- bare Ru(0001) surface, band of the antisymmetric Ru-B stretch of B bonded to three Ru (mixed with the antisymmetric stretch of H bonded to B and Ru; the higher in wavenumber of 2 such; one mode per cell) at the reacting site after the step BH3 → BH2* + H*, 1.0 nm² surface cell: PBEsol (remark: the product may have lower forms) average length of the bonds undergoing the stretching vibration 2.061 Å
- a-InGaZnO4 with 6.9 surface OH sites per nm², band of the antisymmetric Si-Cl stretch of Cl bonded to Si (3 modes per cell) at the reacting site after the step O-H* + Si2Cl6 → O-Si(SiCl3)Cl2* + HCl (SiCl3 = trichlorosilyl), 1.2 nm² surface cell: PBEsol (remark: not checked against measurements; one small patch, and a learned potential made the glass; the product may have lower forms) infrared band strength per cell for out-of-plane polarisation 60 km/mol
- α-cristobalite SiO2(101) with 4.9 NH2 per nm², etch step (*O)SiF3 + HF(g) + H2O(g) → *OH + H2O(g) + SiF4(g) (HF breaking the last Si-O back bond, with H2O as the proton's relay; once the site has reacted with 2 HF), 1.63 nm² cell: rev-vdW-DF2//r2SCAN+rVV10 (remark: r2SCAN+rVV10 missed its lab check on barriers; a better way to the gas may need less; a higher saddle may lie on the way; a lower path may exist; a proton is already shared or passed in the adsorbed state; the saddle covers only a later part of the step; the surface is metastable, as it has a lower form) ΔE_overall (maximum of later-state minus earlier-state energy, incl. desorption) 1.35 eV
- Ge(100) 2×1 with both atoms of every dimer bearing one Br, etch step (*Ge)2(*GeBr)GeBr + Cl(g) → (*Ge)2GeBrCl + *GeBr• (Cl• breaking the Ge-Ge dimer bond), 1.28 nm² supercell: rev-vdW-DF2//r2SCAN+rVV10 (remark: r2SCAN+rVV10 missed its lab check on barriers; a barrierless path may exist; semilocal DFT tends to lower or remove radicals' barriers) reverse reaction barrier -0.02 eV
- monoclinic HfO2 (P21/c), Si on Hf's site next to Ta on Hf's site, charge -1: r²SCAN (remark: such values missed their lab check) O 1s binding energy shift relative to defect-free bulk in the initial-state approximation (single atom 4.7 Å from the defect centre) -0.34 eV
- bare Re(0001) surface, reaction H2O → OH* + H* (dissociative adsorption), 1.05 nm² supercell: r2SCAN+rVV10 (remark: not checked against measurements) adsorption energy before reaction (negative if bound) -0.71 eV, overall reaction energy, from the separated reactants to the product -1.79 eV
- Sb_6 on ML 1T-HfS2, minimum-energy surface-parallel geometry: r2SCAN+rVV10 (remark: the flat form isn't level) min. d(Sb–Sb), intracluster 2.70 Å, min. distance to a surface sulfur atom 2.66 Å, net Bader charge of the cluster 0.77 e, net spin magnetization of the cluster by Hirshfeld partitioning 0.8 Bohr magnetons, energy to detach the cluster from the support with its shape held frozen (positive if bound) 1.57 eV
- C-type yttria, Cu_Y, charge -1, spin 1/2, on the Y site with 6 O at a mean 2.28 Å, about C1 symmetry, nucleus: Y with 6 O at 2.24 to 2.33 Å, 3.57 Å from the atom with the most spin: r2SCAN on HSE06 geometries atomic spin population (Voronoi partitioning) 0.002 electrons
- reactant complex (RC) of the protolysis PtClF(CO)2(g) + HF(g) → PtF2(CO)2(g) + HCl(g), multiplicity: singlet: ωB97X-D3(BJ) length of the Pt–Cl bond that is cleaved in the reaction 2.27 Å, MBO of the Pt–Cl bond that breaks in the reaction 0.84, length of the H–F bond that is cleaved in the reaction 0.96 Å, MBO of the H–F bond that breaks in the reaction 0.87, d(Pt–F) for the bond formed by the reaction 3.44 Å, Pt–F Mayer BO (bond made in the reaction) 0.03
- formation of [Cd(C3H2O4)2(H2O)3]²⁻ from [Cd(C3H2O4)(H2O)6] and C3H2O4²⁻ with release of 3 H2O in aqueous solution, ligand, in any protonation state: malonate: ωB97M-V/SMD//B3LYP-D4 with 12 explicit outer waters (remark: this method missed its lab check; the method's mean absolute error on like measurements is 2.5 log units; a structure keeps a stray imaginary mode) log K for binding at 25 °C 1.4, standard free energy of reaction (ΔG°_r, 25 °C) -7.7 kJ mol⁻¹
- monoclinic ZrO2 (P21/c), Ge on Zr's site next to Ta on Zr's site, charge -1, atom: O with 1 Ta at 2.07 Å and 2 Zr at 2.15 to 2.17 Å, 2.1 Å from the defect: r2SCAN ΔSCF (remark: such values missed their lab check) oxygen 1s core-electron binding energy minus its value at the same site in the defect-free lattice -0.58 eV, O 1s core-level binding energy shift relative to the average over O sites in the perfect crystal -0.36 eV, initial-state O 1s binding-energy shift with respect to the corresponding site in the pristine crystal -0.43 eV, final-state contribution to the O 1s core-level shift relative to the same site in the perfect crystal -0.15 eV
- corundum (aluminum oxide), (Si_Al–Zr_Al) defect complex, charge -1, spin 1/2, about C1 symmetry, nucleus: Al with 6 O at 1.73 to 2.03 Å, 2.89 Å from the atom with the most spin: r2SCAN on HSE06 geometries (remark: this charge is never the stable one; the isotropic part lacks core polarization) isotropic hyperfine parameter a for ²⁷Al 31.7 MHz, b(²⁷Al) = (A∥ − A_iso)/2 0.83 MHz